{"compound": "Ga2SiSe", "space_group": "Pmm2, No. 25", "method": "r2SCAN", "computed band-gap energy [eV]": 0.60}
{"compound": "Cu2AlBSe4", "space_group": "Ama2, No. 40", "method": "LDA", "remark": "doubtful: the gap is so narrow that the bands may be crossed or inverted", "computed band-gap energy [eV]": 0.03}
{"compound": "CoAu3In3Sn", "space_group": "Pmm2, No. 25", "system": "spins alternating (001) planes", "method": "PBEsol", "computed band-gap energy [eV]": 0.00}
{"compound": "ordered Ga0.4Al0.6P", "space_group": "Cm, No. 8", "system": "-1.5% uniaxial strain along [100]", "method": "WC", "computed band-gap energy [eV]": 1.31}
{"compound": "Pb2ZnS2Se", "space_group": "Cmc21, No. 36", "system": "on the lattice of Cd2ZnS2Se", "method": "r2SCANh", "computed band-gap energy [eV]": 1.57}
{"compound": "BaPbTi2O6", "space_group": "Amm2", "system": "at 10 GPa", "method": "HSE06", "computed band-gap energy [eV]": 3.12}
{"compound": "ScTaCoSi2", "space_group": "C2/m, No. 12", "system": "at 8 GPa", "method": "HSE06", "computed band-gap energy [eV]": 0.00}
{"compound": "Zr5W2", "space_group": "R-3m", "method": "HSE06", "computed band-gap energy [eV]": 0.00}
{"compound": "CoNiP", "space_group": "P4/nmm, No. 129", "system": "+3% biaxial strain in the (100) plane, other dimensions held", "method": "r2SCAN", "computed band-gap energy [eV]": 0.00}
{"compound": "Li8Ba2Bi3Sb", "space_group": "Pm, No. 6", "method": "r2SCAN", "computed band-gap energy [eV]": 0.74}
{"compound": "Pb7SnSe8", "space_group": "Fm-3m, No. 225", "system": "-1% biaxial strain in the (001) plane", "method": "HSE06", "computed band-gap energy [eV]": 0.27}
{"compound": "ordered Zr0.5Ti0.5Te2", "space_group": "P2/m, No. 10", "system": "+1% uniaxial strain along [001]", "method": "v2-sregTM", "computed band-gap energy [eV]": 0.00}
{"compound": "BaTiTe3", "space_group": "P3m1, No. 156", "method": "GW (G0W0 from PBE)", "computed band-gap energy [eV]": 0.68}
{"compound": "CdHg3S4", "space_group": "I-42m", "method": "HSE06", "computed band-gap energy [eV]": 0.81}
{"compound": "HfZrCoSi2", "space_group": "C2/m", "method": "r2SCAN", "computed band-gap energy [eV]": 0.00}
{"compound": "Mo3S5Se", "space_group": "R3", "method": "sX-LDA", "computed band-gap energy [eV]": 0.92}